We ran r2SCAN meta-GGA on tetragonal lithium zinc phosphide (LiZnP) (space group P4/nmm, no. 129) and found that its mean electron mass is 0.49 m_e.
When rhombohedral lithium calcium cadmium oxide Li<sub>6</sub>CaCd<sub>2</sub>O<sub>6</sub> (space group R-3, no. 148) is calculated with r2SCAN meta-GGA, the mean electron mass is 0.49 m_e.
We ran r2SCAN meta-GGA on tetragonal lithium iron antimonide Li<sub>4</sub>FeSb<sub>2</sub> (space group P4<sub>2</sub>22, no. 93) and found that its mean electron mass is 1.87 m_e.
When orthorhombic AsHSi<sub>2</sub> (space group Pnma, no. 62) is calculated with r²SCAN+D4, the mean electron mass is 0.60 m_e.
When rhombohedral lutetium silver selenide LuAgSe<sub>2</sub> (space group R-3m, no. 166) is calculated with r2SCAN meta-GGA, the mean electron mass is 0.85 m_e.
When cubic Cs<sub>3</sub>O<sub>3</sub>Sb (space group P2<sub>1</sub>3, no. 198) is calculated with r2SCAN meta-GGA, the mean electron mass is 2.41 m_e.
When ilmenite-type cadmium metagermanate is calculated with r2SCAN meta-GGA, the mean electron mass is 0.22 m_e.
We ran r2SCAN meta-GGA on tetragonal rubidium magnesium tantalum oxide RbMg<sub>2</sub>Ta<sub>3</sub>O<sub>10</sub> (space group P4/mmm, no. 123) and found that its mean electron mass is 0.58 m_e.
We ran r2SCAN meta-GGA on La4O5Te (space group P-3m1) and found that its mean electron mass is 1.06 m_e.
We ran r2SCAN meta-GGA on rhombohedral barium lead thorium oxide Ba<sub>2</sub>PbThO<sub>6</sub> (space group R-3, no. 148) and found that its mean electron mass is 0.60 m_e.
When rhombohedral Ge<sub>5</sub>SeTe<sub>4</sub> (space group R3m, no. 160) is calculated with r²SCAN+D4, the mean electron mass is 0.20 m_e.
We ran r2SCAN meta-GGA on Li2Ba3CuAs3 (space group P3m1) and found that its mean electron mass is 0.34 m_e.
When CdAl2Se4 (space group Fd-3m) is calculated with r²SCAN+rVV10, the mean electron mass is 0.14 m_e.
We ran r2SCAN meta-GGA on triclinic AsCuO<sub>4</sub>Pb (space group P-1, no. 2) and found that its mean electron mass is 0.77 m_e.
When tetragonal silver tungsten selenide Ag<sub>2</sub>WSe<sub>4</sub> (space group I-42m, no. 121) is calculated with r2SCAN meta-GGA, the mean electron mass is 1.55 m_e.
We ran r2SCAN meta-GGA on CaMg4SiSb2 (space group R-3m) and found that its mean electron mass is 0.27 m_e.
When CdSnP2 (I-42d) is measured, the electron mass is 0.036 m_e (chalcopyrite, 300 K). When chalcopyrite CdSnP2 (space group I-42d) is calculated with r2SCAN meta-GGA, the mean electron mass is 0.10 m_e.
When trigonal CI<sub>2</sub>Lu<sub>2</sub> (space group P-3m1, no. 164) is calculated with r²SCAN+rVV10, the mean electron mass is 0.46 m_e.
We ran r²SCAN+D4 on Cd3Se2Br2 (space group Pmc21) and found that its mean electron mass is 0.21 m_e.
We ran r2SCAN meta-GGA on rhombohedral GaO<sub>6</sub>SbSr<sub>2</sub> (space group R3, no. 146) and found that its mean electron mass is 0.41 m_e.
When rhombohedral lithium manganese arsenide LiMnAs (space group R-3m, no. 166) is calculated with r2SCAN meta-GGA, the mean electron mass is 0.82 m_e.
When cubic potassium thallium fluoride K<sub>3</sub>TlF<sub>4</sub> (space group Pm-3m, no. 221) is calculated with r2SCAN meta-GGA, the mean electron mass is 0.74 m_e.
When tetragonal Cu<sub>3</sub>I<sub>4</sub>In<sub>3</sub>Te<sub>4</sub> (space group P-4, no. 81) is calculated with r²SCAN+rVV10, the mean electron mass is 0.17 m_e.
As measured, ZnSiP2 (I-42d) has an electron mass of 0.11 m_e. When chalcopyrite zinc silicon phosphide is calculated with r2SCAN meta-GGA, the mean electron mass is 0.36 m_e.
We ran r²SCAN+rVV10 on orthorhombic calcium aluminum arsenide Ca<sub>3</sub>Al<sub>2</sub>As<sub>4</sub> (space group Pnnm, no. 58) and found that its mean electron mass is 0.34 m_e.
We ran r²SCAN+rVV10 on InGe2Se2Br3 (space group R3m) and found that its mean electron mass is 1.73 m_e.
When Sr2InSbO6 (space group P21/c) is calculated with r2SCAN meta-GGA, the mean electron mass is 0.38 m_e.
We ran r2SCAN meta-GGA on trigonal lithium thorium arsenide Li<sub>2</sub>ThAs<sub>2</sub> (space group P-3m1, no. 164) and found that its mean electron mass is 0.69 m_e.
When orthorhombic intermetallic SrCaSn (space group Pnma, no. 62) is calculated with r2SCAN meta-GGA, the mean electron mass is 0.26 m_e.
When orthorhombic lanthanum iodide (LaI<sub>3</sub>) (space group Cmcm, no. 63) is calculated with r2SCAN meta-GGA, the mean electron mass is 1.11 m_e.
We ran r²SCAN, without spin-orbit coupling on orthorhombic I<sub>2</sub>O<sub>5</sub>Sc<sub>2</sub>Sr<sub>3</sub> (space group Cmcm, no. 63) and found that its mean electron mass is 0.89 m_e.
When MgHfN2 (space group R-3m) is calculated with r2SCAN meta-GGA, the mean electron mass is 0.37 m_e.